Compound & Case & Functional & Average F–Ga bond length over 3 bonds to the defect F [Å] & net integrated spin magnetization [Bohr magnetons] \\
\hline
gallium(III) nitride & defect pair of a Fe dopant on a Ga site and a F dopant on a N site, charge state +1, Cs symmetry & r²SCAN & 2.088 & 4 \\